Calculated properties

Compound	Case	Method	Enthalpy of reaction at 298 K [eV]
reaction MoCp2Cl2(g) + 2 chd(g) → Mo(s) + 2 C6H6(g) + 2 CpH(g) + 2 HCl(g)	chd: 1,3-cyclohexadiene	CCSD(T) with measured sublimation enthalpies	0.35